Simulation summary

1. tetragonal Au3Hf2 (110) surface in I4/mmm: r2SCAN+rVV10 E_surf 1.70 J/m^2